- O diffusion along the Σ5 (310)[001] symmetric tilt grain boundary in fcc Rh: DFT-r2SCAN (remark: this method missed its lab check) energy of the segregated solute minus that at its most stable site in bulk Rh -1.34 eV